r²SCAN+rVV10 run on Ru(0001) with 1 ML of H in fcc sites, surface Ru atom (bonded to 2 H and 9 Ru; level with the adsorbate-free surface's top heavy atom; one of 3 alike) beside reacted atomic F (turned into HF (with H from the slab, with no bond to the surface)), surface coverage 0.99 nm⁻² (remark: other products may be lower) finished: bond length Ru-H = 1.88 Å, shortest bond length Ru-Ru = 2.60 Å, longest bond length Ru-Ru = 2.72 Å